Calculated properties

formula	symmetry	system	theory	remark	result
MgAg2In	Fm-3m	(111) top surface, current along [10-1], single crystal with fully diffuse surfaces	r2SCAN + a Boltzmann size-effect model	not checked against measurements; its bulk resistivity comes from a calculation that missed its lab check; the lattice has imaginary phonons at 295 K in one or more functionals	square-wire resistivity at 295 K (5 nm wide) 33.0 μΩ cm; square-wire resistivity at 295 K (10 nm wide) 19.5 μΩ cm; square-wire resistivity at 295 K (20 nm wide) 12.6 μΩ cm
ThCr2Si2-type Co₂ScSi₂	-	J ⟂ [010] within the (101) surface plane, single crystal, Fuchs-Sondheimer-type diffuse surfaces with p = 0	r2SCAN + a Boltzmann size-effect model	not checked against measurements; its bulk resistivity comes from a calculation that missed its lab check	square-wire resistivity at 295 K (5 nm wide) 29.5 μΩ cm; square-wire resistivity at 295 K (10 nm wide) 19.7 μΩ cm; square-wire resistivity at 295 K (20 nm wide) 14.8 μΩ cm
Ru₂Si	Pnma	monocrystalline with (001) top facet, current flow along [010], zero surface specularity	r2SCAN + a Boltzmann size-effect model	not checked against measurements; its bulk resistivity comes from a calculation that missed its lab check	square-wire resistivity at 295 K (5 nm wide) 40.1 μΩ cm; square-wire resistivity at 295 K (10 nm wide) 32.8 μΩ cm; square-wire resistivity at 295 K (20 nm wide) 29.2 μΩ cm
Pd2Si	P-62m	(11-20) top surface, current in that plane and perpendicular to [0001], single crystal with fully diffuse surfaces	r2SCAN + a Boltzmann size-effect model	not checked against measurements; its bulk resistivity comes from a calculation that missed its lab check; the phonons aren't converged	square-wire resistivity at 295 K (5 nm wide) 75.0 μΩ cm; square-wire resistivity at 295 K (10 nm wide) 49.0 μΩ cm; square-wire resistivity at 295 K (20 nm wide) 36.2 μΩ cm
AlAgLi₂	F4̄3m	monocrystalline with (001) top facet, current flow along [110], zero surface specularity	r2SCAN + a Boltzmann size-effect model	not checked against measurements; its bulk resistivity comes from a calculation that missed its lab check	square-wire resistivity at 295 K (5 nm wide) 25.0 μΩ cm; square-wire resistivity at 295 K (10 nm wide) 15.5 μΩ cm; square-wire resistivity at 295 K (20 nm wide) 10.8 μΩ cm
MoIr3	P63/mmc	averaged over orientations, single crystal with fully diffuse surfaces	PBEsol + a Boltzmann size-effect model	not checked against measurements; its bulk resistivity comes from a calculation that missed its lab check	square-wire resistivity at 295 K (5 nm wide) 32.2 μΩ cm; square-wire resistivity at 295 K (10 nm wide) 22.7 μΩ cm; square-wire resistivity at 295 K (20 nm wide) 17.9 μΩ cm; square-wire resistivity at 295 K (50 nm wide) 15.1 μΩ cm
CrB-type ZrAl	Cmcm	(011) top surface, current in that plane and perpendicular to [100], single crystal with fully diffuse surfaces	r2SCAN + a Boltzmann size-effect model	not checked against measurements; its bulk resistivity comes from a calculation that missed its lab check	square-wire resistivity at 295 K (5 nm wide) 98.1 μΩ cm; square-wire resistivity at 295 K (10 nm wide) 72.5 μΩ cm; square-wire resistivity at 295 K (20 nm wide) 60.0 μΩ cm
rock salt titanium nitride	-	monocrystalline with (001) top facet, current flow along [110], zero surface specularity	r2SCAN + a Boltzmann size-effect model	not checked against measurements; its bulk resistivity comes from a calculation that missed its lab check	square-wire resistivity at 295 K (5 nm wide) 28.3 μΩ cm; square-wire resistivity at 295 K (10 nm wide) 21.9 μΩ cm; square-wire resistivity at 295 K (20 nm wide) 19.0 μΩ cm